At the binary-encounter-Bethe (BEB) theory on Hartree-Fock orbitals with an ωB97M-V threshold level, gaseous SiBr2I2 (name: dibromodiiodosilane) (remark: not checked against measurements) shows a total electron impact ionisation cross-section at 70 eV of 19.9 Å², a total electron impact ionisation cross-section at 100 eV of 18.4 Å², a total electron impact ionisation cross-section at 200 eV of 13.5 Å², a total electron impact ionisation cross-section at 500 eV of 7.45 Å² and a total electron impact ionisation cross-section at 1000 eV of 4.40 Å².
According to binary-encounter-Bethe (BEB) theory on Hartree-Fock orbitals with an ωB97M-V threshold, gaseous MoCl3(NEtMe) (name: trichloro(ethylmethylamido)molybdenum) (remark: not checked against measurements; Hartree-Fock's electronic state may differ from DFT's) has a total electron impact ionisation cross-section at 70 eV of 22.6 Å², a total electron impact ionisation cross-section at 100 eV of 22.1 Å², a total electron impact ionisation cross-section at 200 eV of 17.6 Å², a total electron impact ionisation cross-section at 500 eV of 10.3 Å² and a total electron impact ionisation cross-section at 1000 eV of 6.25 Å².